B1 quicklime(001) surface, 14.3 Å thick film by HSE06@PBE => conduction band minimum below the vacuum level 0.99 eV [experimental value: CaO (Fm-3m): electron affinity 0.8 eV (approximate)]
rhombohedral Sb2Se2Te [R-3m, rhombohedral], 2D form, 1-layer by r2SCAN+D4 => conduction band minimum below the vacuum level 4.49 eV
thortveitite-type cadmium pyroarsenate(110) surface, 5.5 Å thick film by DFT (PBEsol) => conduction band minimum below the vacuum level 5.44 eV
trigonal GaAlNP(11-20) surface [P3m1, trigonal], 5.3 Å thick film by RPBE => conduction band minimum below the vacuum level 4.09 eV
tetragonal KMgAs(100) surface [P4/nmm, tetragonal], 6.9 Å thick film by RPBE => conduction band minimum below the vacuum level 2.54 eV
tetragonal tin(II) fluoride(001) surface [P4_12_12, tetragonal], 10.7 Å thick film by RPBE => conduction band minimum below the vacuum level 2.06 eV
β-Ge3N4 [P63/m], (0001) surface, 7.7 Å film by PBE+D3 => conduction band minimum below the vacuum level 5.17 eV
rhombohedral MgScAlO4(11-20) surface [R3m, rhombohedral], 8.1 Å thick film by DFT (PBEsol) => conduction band minimum below the vacuum level 2.03 eV